Computed values

1. Si(100)-(2×1), with one OH and one H on each dimer, and every OH on the same side of the row, reaction O-H* + AlCl3 → O-AlCl2* + HCl (first ligand exchange), 1.18 nm² cell: transition-state theory on HSE06-D3(BJ)//r2SCAN+rVV10 with a CCSD(T) cluster correction (remark: r2SCAN+rVV10 missed its lab check on barriers) log10(k/s⁻¹) from the adsorbed state at 100 °C -0.7, log10(k/s⁻¹) from the adsorbed state at 200 °C 2.1, log10(k/s⁻¹) from the adsorbed state at 300 °C 3.9, log10(k/s⁻¹) from the adsorbed state at 400 °C 5.2
2. otherwise clean Si(001)-2×1, with its top two layers of Ge, reaction H* + H* → H2(g) (recombinative desorption) at neighbouring atoms of two dimers in one row (Ge-H and Ge-H), 2.36 nm² cell: transition-state theory on rev-vdW-DF2//r2SCAN+rVV10 (remark: r2SCAN+rVV10 missed its lab check on barriers; the reference surface relaxed to a lower form) log10(k/s⁻¹) at 400 °C 5.1, log10(k/s⁻¹) at 600 °C 7.0, log10(k/s⁻¹) at 800 °C 8.2, log10(k/s⁻¹) at 1000 °C 9.0
3. α-cristobalite SiO$_2$(101) with 4.9 single Si-OH groups per nm², reaction Hf-O-H* + SiH3(NiPr2) → Hf-O-SiH3* + HNiPr2 (next cycle's ligand exchange; following O-H* + HfCl4 → O-HfCl3* + HCl and then O-HfCl3* + H2O → O-HfCl2(OH)* + HCl and then O-HfCl2(OH)* + H2O → O-HfCl(OH)2* + HCl and then O-HfCl(OH)2* + H2O → O-Hf(OH)3* + HCl; the grafted Hf is bonded to one O and one OH of the surface), 1.63 nm² cell: transition-state theory on r2SCAN+rVV10 (remark: this method missed its lab check on barriers) log10(k/s⁻¹) from the adsorbed state at 100 °C 8.4, log10(k/s⁻¹) from the adsorbed state at 200 °C 9.2, log10(k/s⁻¹) from the adsorbed state at 300 °C 9.6, log10(k/s⁻¹) from the adsorbed state at 400 °C 10.0